Calculated properties

## Ag6As2O6SeS (space group No. 146)
r2SCAN meta-GGA results
lowest optical phonon at the zone centre (negative if imaginary): 28.81 cm⁻¹

## InSi (space group No. 63)
LAK results
remark: doubtful
mean Fermi velocity: 10.72 10⁵ m/s

## PdCsO6Br (space group No. 149), on the lattice of CsPdO6I
HSE06 hybrid DFT results
calculated band gap: 2.9 eV

## MgCd3Se3Te (space group P3m1)
DFT (PBEsol) results
lowest optical phonon at the zone centre (negative if imaginary): 25.38 cm⁻¹

## β-dimagnesium silicide, +2% biaxial strain in the (111) plane
AM05 results
energy relative to the unstrained cell: 6.351 meV/atom
mean in-plane stress, positive in tension: 2.412 GPa

## RbVN2 (space group Fd-3m)
SCAN results
energy of formation: -1.0 eV/atom

## barium zirconium selenide (space group No. 221)
DFT-LDA results
volume: 27 Å³/atom

## Ru2Ta2CN3 (space group No. 25)
AM05 results
density of states within about 0.2 eV of the Fermi level: 0.500 states/eV per atom

## Pd3Se2 (space group No. 155), at 10 GPa
rSCAN results
density of states within about 0.2 eV of the Fermi level: 0.332 states/eV per atom

## ordered Hf0.25Zr0.75O2 (space group No. 121)
r2SCAN meta-GGA results
density: 7.157 g/cm³
mean distance to the nearest neighbour: 2.064 Å
lattice constant a: 5.081 Å
lattice constant c: 10.43 Å
mean distance from Hf to its 4 nearest neighbours: 2.048 Å
mean distance from Zr to its 4 nearest neighbours: 2.078 Å

## TiMo5Al2C4 (space group P3m1), on the lattice of TiNb5Al2C4
DFT (PBEsol) results
calculated band gap: 0.0 eV

## Ir5Mo (space group No. 65)
HSE06 hybrid DFT results
energy of formation: -0.3 eV/atom

## Al3NiCoRu (space group No. 99)
HSE03 results
elastic constant C33: 367.1 GPa
elastic constant C44: 122.5 GPa
Poisson's ratio (Hill average): 0.235
longitudinal speed of sound in a polycrystal: 7.223 km/s
transverse speed of sound in a polycrystal: 4.249 km/s
elastic Debye temperature: 610.4 K

## AuLaSe2 (space group No. 58), -3% biaxial strain in the (010) plane
HSE06 hybrid DFT results
longest distance from La to its first shell of neighbours: 3.064 Å
strain normal to the (010) plane: 3.900 %

## ScW2Si2 (space group P4/mbm)
r2SCAN+SOC results
density of states within about 0.2 eV of the Fermi level: 0.534 states/eV per atom

## W3Hf2 (space group No. 166)
r2SCAN+SOC results
volume: 18 Å³/atom

## SnHgCu2STe3 (space group No. 8)
r2SCAN+SOC results
remark: doubtful: it includes the strain energy of another functional's geometry
energy of formation: -0.2 eV/atom

## Al5GaPAs5 (space group No. 156), +2.4% biaxial strain in the (0001) plane
DD-r2SCANH results
calculated smallest direct gap: 1.995 eV

## SnTiSr2O6 (space group No. 87)
HSE06 hybrid DFT results
energy of formation: -2.8 eV/atom

## LiInCaS3 (space group No. 12)
PET-MAD-S 1.6 (machine-learned potential) results
shear modulus (Hill average): 34.02 GPa
Young's modulus (Hill average): 86.12 GPa
Poisson's ratio (Hill average): 0.266
longitudinal speed of sound in a polycrystal: 5.481 km/s
transverse speed of sound in a polycrystal: 3.096 km/s
elastic Debye temperature: 376.9 K

## CsPSSe2 (space group Immm), +0.8% uniaxial strain along [100]
MS1 results
volume: 37 Å³/atom

## beta-cobalt(II) pyroarsenate, at 10 GPa
HISS results
net moment: 0.5 μB/atom

## HfGeS (space group No. 129)
DFT (PBEsol) results
energy of formation: -1.2 eV/atom

## ZnHg2Cd2Te5 (space group No. 44)
PET-OMat-S (machine-learned potential) results
remark: without LO-TO splitting
top optical phonon: 165 cm-1